First-principles data

ferromagnetic Ni(111) with subsurface interstitial N, least strongly bound atom of the N adlayer (4.2 nm⁻², 2 per cell), lowest-energy site at a depth of up to 2.15 Å, other adatoms remaining on the surface
functional: RPBE on rescaled rev-vdW-DF2 geometries
remark: the same calculation in rev-vdW-DF2 missed its lab check on pure metals
energy relative to N on the surface: 0.68 eV